First-principles data

## Mg2ZnIn8 in P4/mmm
DFT (PBEsol) results
lattice parameter a: 4.654 Å
lattice parameter c: 12.08 Å